Simulation summary

Compound	Symmetry	System	Method	Result
MoSn₂Ti₂Se₁₀	C2	nanosheet, 1 layer	rev-vdW-DF2	heat of formation -0.54 eV atom⁻¹
PdCdLi₂	Fm3̄m	Pd_Cd⁰, 32-atom cell	DFT (r2SCAN)	average outward movement of the atoms coordinating the defect site -0.124 Å; maximum host-atom displacement Δr_max 0.124 Å
PdSe	P63/mmc	-	DFT (r2SCAN)	heat of formation -0.30 eV atom⁻¹
Ni₂FeMn	Pmmm	-	DFT (PBE)	DOS near EF (about ±0.2 eV) 0.869 states/eV per atom; mean Fermi velocity ⟨vF⟩ 3.063 10⁵ m/s; DOS spin polarization near EF -47.59 %; maximum local spin moment 3.320 Bohr magnetons